First-principles data

With DFT (r2SCAN), we obtain for an H atom (neighbours Ga at 1.65 Å (which has 3 O), Zn at 1.83 Å (3 O); nearest O at 2.57 and 2.65 Å) at an O vacancy holding two H (charge +2; as one H on metal and a hydroxyl; the missing O was bonded to 2 In, 1 Ga and 1 Zn; nearest metals Zn at 1.8 Å, Ga at 1.9 Å, In at 2.8 Å, In at 2.8 Å and In at 3.2 Å) in a-In–Ga–Zn–O with cation ratio In:Ga:Zn = 3:2:1 (remark: such values missed their lab check, which had only other elements; a learned potential made the glass) a NQCC C_Q for ²H of 0.076 MHz and an EFG tensor asymmetry of 0.11.
With harmonic transition-state theory on r2SCAN+rVV10//rev-vdW-DF2, we obtain for the acac* → CH3C(O)CHC(CH2)O* + H* step on the Al/Ru-terminated (110) facet of RuAl (acac: acetylacetonate) (remark: the same calculation in rev-vdW-DF2 missed its lab check on barriers; the slab's lower magnetic state isn't used) a log10 of the forward rate coefficient in s⁻¹ at 200 °C of 10.8, a log10 of the forward rate coefficient in s⁻¹ at 300 °C of 11.2, a log10 of the forward rate coefficient in s⁻¹ at 400 °C of 11.4 and a log10 of the reverse rate constant in s⁻¹ at 300 °C, per site at unit coverages of 7.6.